Simulation summary

DFT-r2SCAN gives a Ga atom (bonded to 4 O; 3.78 Å from the defect) at an O vacancy holding one H (charge +1; as H on metal; the missing O was bonded to 2 Ga and 1 Zn; nearest metals Ga at 1.8 Å, Zn at 2.1 Å, Ga at 2.8 Å, Zn at 2.9 Å and Ga at 3.2 Å) in amorphous Ga-Zn oxide (Ga:Zn = 1:1) (remark: such values missed their lab check; a learned potential made the glass) a ⁷¹Ga quadrupole coupling C_Q (eQV_zz/h) of -6.1 MHz and an electric field gradient asymmetry parameter of 0.61.
DFT-r2SCAN gives the Al_Zr–Hf_Zr pair in monoclinic zirconium dioxide (space group P2_1/c) (net charge -1 e) (remark: such values missed their lab check, which had only other elements) a Zr 3d core-electron binding energy shift ΔCEBE referenced to defect-free bulk (initial-state model, mean of 2 atoms at a distance of 3.2 Å from the defect centre) of -0.20 eV, an initial-state ΔBE(Zr 3d) vs. defect-free crystal (single atom at r = 4.6 Å from defect center) of -0.35 eV and an initial-state ΔBE(Zr 3d) vs. defect-free crystal (single atom at r = 5.2 Å from defect center) of -0.34 eV.
DFT-r2SCAN predicts that InGaZnO4 (R3m) with I on 1.56% of the O sites (7.7×10²⁰ cm⁻³) (crystal with Ga and Zn in separate layers, periodic array of neutral dopants, site beside 1 Ga and 3 Zn, at the undoped r2SCAN lattice, no spin-orbit coupling) (remark: not checked against measurements) has a Fermi energy measured from the bottom of the conduction band in the dopant-free host with as many added electrons and a uniform neutralizing background of 1.003 eV.
r²SCAN+rVV10 gives the TiN/o-Hf0.5Zr0.5O2/TiN stack in short circuit ((001)-oriented Pca2_1 film, Ti-terminated (111) electrodes) (8 cation planes thick, ordered alloy, rock-salt TiN strained to fit the film, abrupt single-domain model, polarization counted from cubic fluorite, polarized from bottom to top, with one added O atom between cation planes 1 and 2 from the bottom, one per 79 Å², neutral cell, planes counted from the interface that the polarization points away from) (remark: not checked against measurements; the film became distorted at an interface) a N(E_F) in cation plane 7 of 0.038 per eV per cation and a N(E_F) in cation plane 8 of 0.29 per eV per cation.
DFT-r2SCAN gives cleavage along a (001) plane doped with Co at Mo sites in tetragonal molybdenum disilicide (space group I4/mmm) (C11b structure, 2.44 Co per nm² or 1 per 4 primitive cells of the plane, charge-neutral cell, cleaved between atomic planes 1.33 Å apart, Si-terminated on both sides) (remark: not checked against measurements) a change in rigid work of separation per Co atom relative to the pure crystal of -1.33 eV, an ideal cleavage strength (rigid separation) of 33.3 GPa and a peak traction change Δσ_max/σ_max,0 relative to the pure crystal of -5.7 %.
ωB97M-V/SMD//B3LYP-D4 predicts that the aqueous cleavage of the Si-O bond of SiF3-OSi(OH)3 (a cluster model of SiO2) by F⁻ (no further explicit waters, etchant at 1 mol/L, associative path) (remark: this method missed its lab check; rough, as its top isn't a saddle; with so few waters the barrier may be far off) has a Δ‡G at 25 °C (greatest increase from the reactants or any preceding local minimum) of 143.0 kJ/mol, a base-10 logarithm of the per-bond Eyring rate in s⁻¹ at 25 °C and an etchant concentration of 1 mol L⁻¹ of -12.3 and an Eyring log(k_2/M⁻¹ s⁻¹) per bond at 25 °C and infinite dilution of 7.7.
r²SCAN ΔSCF on r²SCAN+rVV10 geometries gives a surface Ga atom (bonded to 3 N, and to W of the adsorbate; level with the adsorbate-free surface's top heavy atom) beside intact adsorbed W(CO)6 on clean GaN(10-10) slab (areal coverage of 1.01 per square nanometer) (remark: its lab check passed, but had no case like this; its calibration, in a metal, may not carry over; at best metastable, as a reacted form is lower) a Ga 2p3/2 BE (vs. E_vac of the adsorbate-free surface, one-point calibration to experiment) of 1122.52 eV.
HSE06 on r²SCAN geometries gives chromium replacing silicon at the Shockley partial of 90° character in cubic silicon (space group Fd-3m) (Burgers vector 1/6⟨112⟩, line along ⟨110⟩, glide plane (111), core structure: glide set, with the double-period reconstruction, one defect per 15.4 Å of line) (remark: not checked against measurements) a ground-state charge of the core-segregated defect with E_F at the middle of the band gap of -1 e, a stable q (bulk site, E_F − E_V = E_g/2) of 0.00 e, a Fermi level above the bulk VBM at which the defect at the core changes between charge states 0 and -1 of 0.31 eV and a (0/-1) transition level above the bulk valence band maximum for the defect in bulk material of 0.88 eV.
binary-encounter-Bethe (BEB) theory on G0W0 levels//ωB97X-D3(BJ) gives gaseous SbO2Cl (name: chlorodioxoantimony) (remark: not checked against measurements) a total electron-impact ionization cross section at 100 eV of 9.91 Å², a total electron-impact ionization cross section at 200 eV of 8.04 Å², a total electron-impact ionization cross section at 500 eV of 4.79 Å² and a total electron-impact ionization cross section at 1000 eV of 2.92 Å².
DFT-HSE06 predicts that a Ta_Al center in alpha-aluminum oxide (charge +1, spin 1/2, about C1 symmetry, nucleus: O with 3 Al at 1.86 to 2.04 Å and 1 Ta at 2.09 Å, 2.09 Å from the atom with the most spin) has a principal component of A(¹⁷O) with the smallest absolute value of 0.05 MHz, an oxygen-17 hyperfine interaction tensor eigenvalue with the middle absolute value of 0.92 MHz, a principal component of A(¹⁷O) with the largest absolute value of -14.3 MHz and a core-polarization contribution to the ¹⁷O isotropic hyperfine coupling constant of 2.39 MHz.
transition-state theory on HSE06-D3(BJ)//r²SCAN+rVV10 gives the reaction N-H* + SiH3Cl → N-SiH3* + HCl (first ligand exchange) on β-Si3N4(0001) terminated with 6.0 NH2 and 6.0 NH groups per nm² (in-plane supercell area of 1.50 nm²) (remark: r2SCAN+rVV10 missed its lab check on barriers; the products lie above the transition state) a log10 of the barrier-crossing rate in s⁻¹ per vacant site from the gas phase at 100 °C and 1 Torr of 2.3, a log10 of the barrier-crossing rate in s⁻¹ per vacant site from the gas phase at 200 °C and 1 Torr of 2.0, a log10 of the barrier-crossing rate in s⁻¹ per vacant site from the gas phase at 300 °C and 1 Torr of 1.8, a log10 of the barrier-crossing rate in s⁻¹ per vacant site from the gas phase at 400 °C and 1 Torr of 1.7, a log10 k (s⁻¹) from an intermediate, T = 100 °C of 6.7 and a log10 k (s⁻¹) from an intermediate, T = 200 °C of 7.9.
LAK on r²SCAN geometries predicts that an O atom (bonded to 1 Ga and 2 Zn; to 2 Ga and 1 Zn without the defect; 3.86 Å from the defect) at an O vacancy holding one H (charge +1; as H on metal; the missing O was bonded to 2 Ga and 1 Zn; nearest metals Ga at 2.0 Å, Ga at 2.0 Å, Zn at 2.6 Å, Ga at 3.1 Å and Ga at 3.3 Å) in Ga-Zn-O in the amorphous phase (Ga:Zn at. ratio 5:1) (remark: such values missed their lab check; a learned potential made the glass) has a nuclear quadrupole coupling constant C_Q of ¹⁷O of 4.00 MHz.